Simulation summary

Within r2SCAN, V₅W₄Mn in P4/mmm, No. 123 is found to have a mean Bader charge on vanadium atoms of 0.71 e, a mean Bader charge on tungsten atoms of -0.77 e and a mean Bader charge on manganese atoms of -0.46 e. BaMn₂C₂ in I4/mmm, No. 139 was studied in r2SCAN, where its mean Bader charge on barium atoms equals 1.26 e, its mean Bader charge on manganese atoms equals 0.94 e and its mean Bader charge on carbon atoms equals -1.58 e. Within r2SCAN, Mg₂TiTaN₄ in P2/m, No. 10 is found to have a mean Bader charge on magnesium atoms of 1.73 e, a mean Bader charge on titanium atoms of 1.97 e, a mean Bader charge on tantalum atoms of 2.42 e and a mean Bader charge on nitrogen atoms of -1.96 e. Within r2SCAN, TaMoGaC in P6̄m2, No. 187 is found to have a mean Bader charge on tantalum atoms of 1.36 e, a mean Bader charge on molybdenum atoms of 0.88 e, a mean Bader charge on gallium atoms of -0.49 e and a mean Bader charge on carbon atoms of -1.75 e. Within r2SCAN, Y4S3 in C2/m is found to have a mean Bader charge on yttrium atoms of 1.35 e and a mean Bader charge on sulfur atoms of -1.80 e. Within r2SCAN+rVV10, AgAu₂GeTe₄ in I4̄2m, No. 121 is found to have a mean Bader charge on silver atoms of 0.12 e, a mean Bader charge on gold atoms of -0.27 e, a mean Bader charge on germanium atoms of 0.40 e and a mean Bader charge on tellurium atoms of 0.00 e. Within r2SCAN, W₃Al₂GeSi₃ in C2, No. 5 is found to have a mean Bader charge on tungsten atoms of -0.57 e, a mean Bader charge on aluminum atoms of 1.92 e, a mean Bader charge on germanium atoms of -0.27 e and a mean Bader charge on silicon atoms of -0.62 e. Within r2SCAN, Zr₂NbGa in P4/mmm, No. 123 is found to have a mean Bader charge on zirconium atoms of 0.91 e, a mean Bader charge on niobium atoms of -0.63 e and a mean Bader charge on gallium atoms of -1.20 e. Au₂InSb in Pm, No. 6 was studied in r2SCAN, where its mean Bader charge on gold atoms equals -0.64 e, its mean Bader charge on indium atoms equals 0.77 e and its mean Bader charge on antimony atoms equals 0.51 e. AuNb2Te4 in P3m1 was studied in r2SCAN+rVV10, where its mean Bader charge on gold atoms equals -0.17 e, its mean Bader charge on niobium atoms equals 1.16 e and its mean Bader charge on tellurium atoms equals -0.54 e. Within r2SCAN, SrBiPtO₆ in P312, No. 149 is found to have a mean Bader charge on strontium atoms of 1.70 e, a mean Bader charge on bismuth atoms of 2.49 e, a mean Bader charge on platinum atoms of 1.87 e and a mean Bader charge on oxygen atoms of -1.01 e. VP₄ in C2/c, No. 15 was studied in r2SCAN, where its mean Bader charge on vanadium atoms equals 1.18 e and its mean Bader charge on phosphorus atoms equals -0.30 e. Within r2SCAN, PtAgAu₆ in P4/mmm, No. 123 is found to have a mean Bader charge on platinum atoms of -0.12 e, a mean Bader charge on silver atoms of 0.31 e and a mean Bader charge on gold atoms of -0.03 e. C₂₂H₃₀N₂O₁₂ in P1̄, No. 2 was studied in r2SCAN+rVV10, where its mean Bader charge on carbon atoms equals 0.42 e, its mean Bader charge on hydrogen atoms equals 0.27 e, its mean Bader charge on oxygen atoms equals -1.26 e and its mean Bader charge on nitrogen atoms equals -1.12 e. Within r2SCAN+U, Fe₃OF₇ in Cc, No. 9 is found to have a mean Bader charge on iron atoms of 2.07 e, a mean Bader charge on oxygen atoms of -1.13 e and a mean Bader charge on fluorine atoms of -0.73 e. AgNi(SO₄)₂ in C2/m, No. 12 was studied in r2SCAN+U, where its mean Bader charge on silver atoms equals 1.17 e, its mean Bader charge on nickel atoms equals 1.49 e, its mean Bader charge on sulfur atoms equals 4.09 e and its mean Bader charge on oxygen atoms equals -1.35 e. AgZn₂GaSe₄ in Pm, No. 6 was studied in r2SCAN, where its mean Bader charge on silver atoms equals 0.32 e, its mean Bader charge on zinc atoms equals 0.83 e, its mean Bader charge on gallium atoms equals 1.08 e and its mean Bader charge on selenium atoms equals -0.77 e. Within r2SCAN, Y₃Co₆Ga₂ in Im3̄m, No. 229 is found to have a mean Bader charge on yttrium atoms of 1.45 e, a mean Bader charge on cobalt atoms of -0.50 e and a mean Bader charge on gallium atoms of -0.54 e. Within r2SCAN+rVV10, Ca₂Cd₂Sb₃ in C2/m, No. 12 is found to have a mean Bader charge on calcium atoms of 1.42 e, a mean Bader charge on cadmium atoms of 0.25 e and a mean Bader charge on antimony atoms of -1.11 e. Within r2SCAN, BaRh2 in Fd-3m is found to have a mean Bader charge on barium atoms of 1.11 e and a mean Bader charge on rhodium atoms of -0.55 e. Within r2SCAN, TiNi₂Rh in P4/mmm, No. 123 is found to have a mean Bader charge on titanium atoms of 1.50 e, a mean Bader charge on nickel atoms of -0.32 e and a mean Bader charge on rhodium atoms of -0.85 e. Sm2Co(SO4)2(TeO3)2 in P-1 was studied in r2SCAN+U, where its mean Bader charge on samarium atoms equals 2.33 e, its mean Bader charge on cobalt atoms equals 1.45 e, its mean Bader charge on tellurium atoms equals 2.40 e, its mean Bader charge on sulfur atoms equals 4.09 e and its mean Bader charge on oxygen atoms equals -1.36 e. RbCdFe₂Br₈ in C2/m, No. 12 was studied in r2SCAN+U+rVV10, where its mean Bader charge on rubidium atoms equals 0.88 e, its mean Bader charge on cadmium atoms equals 1.10 e, its mean Bader charge on iron atoms equals 1.33 e and its mean Bader charge on bromine atoms equals -0.58 e. Within r2SCAN+rVV10, Pd₂Te₃ in R3̄c, No. 167 is found to have a mean Bader charge on palladium atoms of -0.14 e and a mean Bader charge on tellurium atoms of 0.09 e.